## amorphous InGaZnO<sub>4</sub> cooled from the melt at 270 K/ps, O atom (bonded to 1 In, 1 Ga and 1 Zn at 1.83 to 2.04 Å), defect-free, quenched sample 3
LAK on r2SCAN geometries results
remark: such values missed their lab check; a learned potential made the glass
quadrupole coupling C_Q of ¹⁷O: 5.51 MHz